Computed values

[r2SCAN+rVV10] ZrCoSn (#189): highest plasma frequency of any direction = 2.85 eV, difference between the highest and the lowest plasma frequency = 1.98 eV
[DFT-r2SCAN] Pb2Al2Te5 (P-3m1), element: Te: mean screening shift of Te 3d5/2 = 0.79 eV
[r2SCAN+rVV10] CsInSiS4 (C2): energy of formation = -1.03 eV/atom
[DFT-r2SCAN] SrCa2CdO4 (#65): volume = 14.4 Å³/atom
[DFT-PBE] Zr6PdSb2 (P-62m): volume = 22.1 Å³/atom
[r2SCAN+rVV10] PdCdSb (#216): density = 8.74 g/cm³, energy above competing phases = -19 meV/atom, cohesive energy = 3.22 eV/atom, states at Fermi level = 0.33 per eV per atom
[DFT-HSE06] MgCd2TeO6 (P21/c): calculated least direct gap = 3.35 eV
[DFT-r2SCAN] FeP2S (#2), without spin polarization: volume = 14.4 Å³/atom
[phonons alone in PBEsol, at 300 K] Pd4Ag2P (#123): mean free path of electrons at 300 K = 14.1 nm
[rev-vdW-DF2] lead palladium oxide (#74): energy of formation = -0.91 eV/atom
[DFT-r2SCAN] Ra2DyBiO6 (Fm-3m): density = 9.33 g/cm³, energy above competing phases = -122 meV/atom
[DFT (LDA)] AcTe2 (#129): calculated band gap = 0.00 eV
[anisotropic Eliashberg theory in PBEsol] ScPd2Be3 (#191): superconducting temperature by anisotropic Eliashberg theory = 11.1 K
[DFT-r2SCAN] geikielite (magnesium titanate), temperature: 300: lattice thermal conductivity in its best direction at 300 K by the Boltzmann equation in r2SCAN = 12.34 W/(m K), mean lattice thermal conductivity with one isotope of each element at 300 K by the Boltzmann equation in r2SCAN = 12.20 W/(m K), share of the heat-carrying phonons' scattering that is by four-phonon collisions at 300 K by the Boltzmann equation in r2SCAN = 4 %, free path beyond which half of the heat is carried at 300 K by the Boltzmann equation in r2SCAN = 46.5 nm
[DFT-r2SCAN] Na2NiTe2 (#36): density = 4.55 g/cm³, energy above competing phases = 84 meV/atom, cohesive energy = 2.94 eV/atom
[optB88-vdW] Bi2HgTe2Se2 (#166): net moment = 0.00 μB/atom
[DFT-HSE06] CaLu2Po4 (#10): calculated band gap = 0.98 eV
[DFT-r2SCAN] TlY2Te6 (#139): share of sunlight that a flat surface absorbs = 44 %, plasmonic quality −ε1/ε2 at 633 nm = 0.00, reflectance at 633 nm = 55 %, transmittance of daylight through a film 10 nm thick = 68 %
[DFT-r2SCAN] strontium selenogallate (#97): electronic permittivity = 5.89
[DFT-r2SCAN] SrTaN2 (#166): width of the hyperbolic range of photon energy = 0.13 eV, chroma C* = 15, lightness L* = 55, redness a* = 14, yellowness b* = -6, least plasma energy over polarisations = 4.17 eV
[DFT-r2SCAN] Hf2BeSi (#38): density = 10.08 g/cm³, energy above competing phases = 6 meV/atom, cohesive energy = 5.98 eV/atom, states at Fermi level = 0.48 per eV per atom
[DFT-r2SCAN] AgTe2 (C2): volume = 34.5 Å³/atom
[a learned potential, at 300 K with vibrations, on a structure that the potential relaxed and DFT didn't] zinc orthovanadate (#14): volume at 300 K with vibrations by a learned potential = 12.70 Å³ per atom
[the Bethe-Salpeter equation (on r2SCAN's bands)] KAgSc2O4 (P-3m1): binding energy of the lowest singlet exciton by the Bethe-Salpeter equation = 0.553 eV, height of the first bright exciton above the lowest singlet = 0.000 meV, total oscillator strength of the first bright exciton = 6.60 per nm³, height of the lowest singlet exciton above the lowest triplet = 83.2 meV
[PBEsol+DMFT at 600 K, paramagnetic] FeN (F-43m), double counting: following, kelvin: 600: paramagnet's gap by DMFT = 0.8 eV, paramagnet's largest lasting local moment along one axis by DMFT = 4.2 μB, largest instantaneous local moment along one axis by DMFT = 4.23 μB
[DFT-r2SCAN] LiCuIn2S4 (I-4): energy of formation = -0.89 eV/atom
[DFT-r2SCAN] YPtSi (Pnma): width of the hyperbolic range of photon energy = 0.00 eV, chroma C* = 4, lightness L* = 72, redness a* = 1, yellowness b* = 4, least plasma energy over polarisations = 3.47 eV
[r2SCAN+rVV10] Cu3AuTiSe4 (P-43m): calculated band gap = 1.23 eV
[DFT-HSE06] thallium perrhenate (#141): calculated least direct gap = 4.31 eV
[r2SCAN+rVV10] KAsTe2 (R-3m): energy of formation = -0.47 eV/atom
[DFT-r2SCAN] Mg6V4O13(AsO4)2 (#12): energy of formation = -2.53 eV/atom
[DFT-r2SCAN] BaSn2Te2S (#44), gap: HSE06, wavelength: 589, thickness: 500: calculated Kane energy of the transition across the least direct gap = 1.91 eV